Simulation summary

Formula	Symmetry	System	Functional	Average nearest-neighbor distance [Å]	Distance between the top and bottom atomic planes of the slab [Å]	Shortest interatomic distance [Å]
ZnNa<sub>2</sub>SiSe<sub>4</sub>	I-4, no. 82	(100) surface plane, 10.0 Å film	PBEsol	2.434	9.472	2.210